Calculations on Ga2Al2B2AsP5 (C2, no. 5) with PET-OMAD-S (machine-learned potential) yield a longitudinal speed of sound in a polycrystal of 6.938 km/s, a transverse speed of sound in a polycrystal of 3.900 km/s and an elastic Debye temperature of 498.6 K.
With MS1, we obtain for TaNb2C3 (C2/m, no. 12) a density of states within about 0.4 eV of the Fermi level of 0.327 states/eV per atom.
With DFT (r2SCAN), we obtain for a neutral vacant Cl site in Cs2NbClI5 (I4mm, no. 107) (relative to the pure elements, supercell of 36 atoms) a formation energy of 2.86 eV.
With hybrid DFT (HSE06), we obtain for Hg substituting for In in Zr5InPb3 (P63/mcm) (1 in 4) a density of states within about 0.4 eV of the Fermi level of 0.531 states/eV per atom.
With DFT-PBEsol, we obtain for a neutral Ni-on-Mo antisite in double perovskite Ba2MoNiO6 (Fm-3m) (40-atom cell) (remark: not the ground state; doubtful: the moment doesn't fit the electron count, so bands are partly filled on this k-mesh) a net spin moment of the cell of 8.122 μB and a largest spin moment on one atom of 1.460 μB.
Calculations on AgAl6 (R-3m, no. 166) with r2SCAN+SOC yield a density of states within about 0.4 eV of the Fermi level of 0.311 states/eV per atom.
Calculations on the (101) surface of Zr5Ti4Ir4 (I4/m) (7.9 Å film) with MS1 yield a density of states within about 0.2 eV of the Fermi level of 0.996 states/eV per atom.
Calculations on Sc2Rh5B2Ge (P4/mbm, no. 127) with optB88-vdW yield a density of states within about 0.4 eV of the Fermi level of 0.273 states/eV per atom.
With hybrid DFT (HSE06), we obtain for the (100) surface of CdZnSSe (Pmn21) (8.1 Å film) a mean distance to the nearest neighbour of 2.377 Å, a distance between the film's outermost nuclei of 6.463 Å and a shortest distance between two atoms of 2.257 Å.
With DFT (r2SCAN), we obtain for CoNb3S6 (P6322, no. 182) a lattice constant a of 5.760 Å and a lattice constant c of 11.66 Å. Experimentally, it has a = 5.768, c = 11.886 Å (ordered 2s-NbS2 superstructure, X-ray powder diffraction).
Calculations on V2MoRu3 (P4/mmm, no. 123) with DFT-PBEsol yield a bulk modulus of 281 GPa.
Calculations on Ga6N3P2As (C222, no. 21) with hybrid DFT (HSE06) yield a calculated widest gap near the Fermi level of 1.612 eV and a calculated gap between filled and empty levels of 1.612 eV.
Calculations on Hf2TaNb3N6 (P3m1, no. 156) with hybrid DFT (HSE06) yield a density of states within about 0.4 eV of the Fermi level of 0.180 states/eV per atom.
With MACE-MPA-0 (machine-learned potential), we obtain for a neutral Se vacancy in a sheet of Bi2S2Se (35-atom cell, from the pure elements) a formation energy of 1.55 eV.
With vdW-DF-C09, we obtain for a neutral Y-on-Zn antisite defect in Y2Co2Zn (P4/mbm, no. 127) (30-atom supercell) a density of states within about 0.4 eV of the Fermi level of 0.924 states/eV per atom.
Calculations on Mn2Au10AlIn (I4/mmm) with DFT-PBEsol yield a volume of 17.9 Å³ per atom.
With DFT (r2SCAN), we obtain for a neutral vacant Ge site (site 7 of 7) in Sn5Ge7 (P3m1, no. 156) (36-atom supercell) a mean outward shift of the defect site's first shell of neighbours of -0.513 Å and a largest shift of a host atom of 2.178 Å.
With DFT (r2SCAN), we obtain for a (001)-oriented GaVO4 surface (C2/m, no. 12) (6.2-Å-thick slab) an electron affinity of 4.61 eV.
Calculations on a (001)-oriented BiAlO3 surface (Pcca, no. 54) (4.9-Å-thick slab) with WC (remark: doubtful: it includes the strain energy of another functional's geometry) yield a surface energy of 0.90 J/m².
Calculations on a (100)-oriented GaAl4N5 surface (I-4, no. 82) (10.4-Å-thick slab) with TASK yield an ionization energy of 5.73 eV.
With DFT (LDA), we obtain for a neutral Si vacancy (next to 1 Nb, 5 Si and 4 Ti) in HfTiNbSi6 (Cm) (36-atom cell) a density of states within about 0.4 eV of the Fermi level of 0.606 states/eV per atom.
With hybrid DFT (HSE06), we obtain for Se-site P (5-fold site) in SrLuCuSe3 (Cmcm, no. 63) (sublattice concentration 1/18) (remark: doubtful: the run may have ended in a false, metastable or unconverged electronic or spin state) a substitution energy of 2.72 eV.
With r2SCAN+SOC, we obtain for a (110)-oriented VW surface (P4/nmm, no. 129) (8.7-Å-thick slab) a calculated band gap of 0.00 eV.
Calculations on a neutral vacant Pt site (next to 4 Co, 2 Ni and 6 Pt) in CoPt2Ni (Pmm2, no. 25) (relative to the pure elements, supercell of 32 atoms) with DFT (r2SCAN) yield a formation energy of 1.70 eV.